DFT results

Within DFT (LDA), La(Nb) in KNbO3 (Pm) (1 in 6) (remark: doubtful: it includes the strain energy of another functional's geometry) is found to have a substitution energy of 4.47 eV.

Within r²SCAN+rVV10, Pt5Cu3 (P1) is found to have a density of states within about 0.4 eV of the Fermi level of 0.807 states/eV per atom.